DFT results

Co₂Pt₃O₈ in C2/m | r2SCAN+U | ρ: 9.20 g cm⁻³
LiNbN₂ in I4̄2d | r2SCAN | ρ: 4.05 g cm⁻³ | E_coh: 5.45 eV atom⁻¹
Fe₆WO₁₂ in R3̄ | r2SCAN | ρ: 6.09 g cm⁻³ | energy relative to competing phases: 75 meV/atom | E_coh: 5.42 eV atom⁻¹
ScGeSb in P4/nmm | r2SCAN+rVV10 | ρ: 6.25 g cm⁻³ | energy relative to competing phases: 187 meV/atom | E_coh: 4.26 eV atom⁻¹ | N(EF): 0.56 per eV per atom
ZrMo₂N₄ in Pnnm | r2SCAN | ρ: 7.07 g cm⁻³ | E_coh: 6.23 eV atom⁻¹ | N(EF): 0.024 per eV per atom
Ti3WO8 in P2/m | r2SCAN+U | ρ: 5.87 g cm⁻³
CdSb₂O₄ in P2₁/m | r2SCAN+rVV10 | ρ: 6.26 g cm⁻³ | E_coh: 4.04 eV atom⁻¹
TiNb2V2O6 in Cmcm | r2SCAN+U | ρ: 6.04 g cm⁻³ | energy relative to competing phases: 66 meV/atom
SnSiAs₂ in R3m | r2SCAN+rVV10 | ρ: 4.76 g cm⁻³ | energy relative to competing phases: 104 meV/atom | E_coh: 3.60 eV atom⁻¹ | N(EF): 0.02 per eV per atom
Rb₂MgGeTe₄ in C2 | r2SCAN+rVV10 | ρ: 4.21 g cm⁻³ | energy relative to competing phases: 37 meV/atom | E_coh: 3.02 eV atom⁻¹
thallium tantalum selenide (Tl₃TaSe₄) in I4̄3m | r2SCAN+rVV10 | ρ: 7.55 g cm⁻³ | E_coh: 3.95 eV atom⁻¹
NaCl-type mercury(II) selenide | r2SCAN | ρ: 9.83 g cm⁻³ | energy relative to competing phases: 144 meV/atom | E_coh: 1.61 eV atom⁻¹ | N(EF): 0.59 per eV per atom; vs observed: HgSe (F-43m): density 8.25 g/cm³ (300 K), cohesive energy 1.78 eV per atom (heats of formation)
Cs₂Ni₃HfTe₆ in R3̄m | r2SCAN | ρ: 5.90 g cm⁻³ | energy relative to competing phases: 160 meV/atom | E_coh: 3.50 eV atom⁻¹
Li₂InAlSi₂ in I4̄2d | r2SCAN+rVV10 | ρ: 3.17 g cm⁻³ | energy relative to competing phases: 19 meV/atom | E_coh: 3.44 eV atom⁻¹
Fe₂Al in P3̄m1 | r2SCAN | ρ: 6.24 g cm⁻³ | energy relative to competing phases: -27 meV/atom | N(EF): 0.37 per eV per atom
Mg₂ScNbO₆ in R3 | r2SCAN | ρ: 4.28 g cm⁻³ | energy relative to competing phases: 21 meV/atom | E_coh: 6.29 eV atom⁻¹